Calculated properties

HfF₄ surface with (100) orientation, reaction Hf* + 4 F* + 4 SiI4(g) → Hf vacancy + HfI4(g) + 4 SiFI3(g) at a top Hf atom (originally bonded to 6 F), 1.52 nm² surface cell | RPBE//r2SCAN+rVV10 (remark: r2SCAN+rVV10 missed its lab check on which materials etch) | overall reaction energy per atom removed: 0.35 eV
t-phase Hf₀.₅Zr₀.₅O₂ (P42/nmc) with 3.12% Be (cation-site basis) and 1.56% compensating O vacancies (O-site basis), Zr₁₆Hf₁₅BeO₆₃ SQS supercell, one configuration, matched to the polar phase's (001) plane at +2% biaxial strain, own lowest-energy orientation | LDA (remark: not checked against measurements; the tetragonal cell is distorted, and is tetragonal only on average) | shortest edge of the pseudocubic cell: 4.974 Å | middle edge of the pseudocubic cell: 5.095 Å | longest edge of the pseudocubic cell: 5.294 Å
Si(100)-(2×1):Cl with one Cl per dimer atom, (dimethylamino)trimethylsilane adsorbed, 1.18 nm² supercell | optB88-vdW//r2SCAN+rVV10 (remark: not checked against measurements) | molecular adsorption energy (negative if bound): -0.63 eV
neutral Cl atom interacting with a neutral I atom in vacuum, lowest state found, referenced to the free atoms | scalar-relativistic LDA (remark: not checked against measurements) | interaction energy (2 Å apart): -2.089 eV | interaction energy (2.2 Å apart): -3.199 eV
surface reaction Ta(NH)I₄(a) → Ta(NH)I₃(a) + I(a) on the N termination of ε-TaN(101̄1) | RPBE//rev-vdW-DF2 (remark: a reactant or product has no intact minimum) | activation barrier from the adsorbed reactant: 0.03 eV
gaseous Si(SiH3)F2, name: difluoro(silyl)silicon | ωB97M-V//ωB97X-D3(BJ) | change in the cation's energy on relaxing from the neutral's geometry: -1.06 eV | change in the anion's energy on relaxing from the neutral's geometry: -0.65 eV
2H-aluminum nitride, V_{Al}, most stable configuration of each charge state | HSE06 (remark: not checked against measurements) | lowest principal value of the elastic dipole (positive if it expands the crystal) (charge -2, Fermi level at the valence band top): -5.6 eV | middle principal value of the elastic dipole (positive if it expands the crystal) (charge -2, Fermi level at the valence band top): 14.1 eV | highest principal value of the elastic dipole (positive if it expands the crystal) (charge -2, Fermi level at the valence band top): 16.9 eV
the gas-phase reaction MnCp(CO)2(NMe3) → MnCp(CO)(NMe3) + CO | ωB97M-V//PBE0-D3(BJ) (remark: this method missed its lab check; unsure, as CCSD(T) disagrees; a ground state's spin is unsure) | bond dissociation enthalpy at 298 K: 137.6 kJ/mol | Gibbs energy of reaction at 298 K and 1 bar: 79 kJ/mol | Gibbs energy of reaction at 500 K and 1 bar: 40 kJ/mol | Gibbs energy of reaction at 700 K and 1 bar: 1 kJ/mol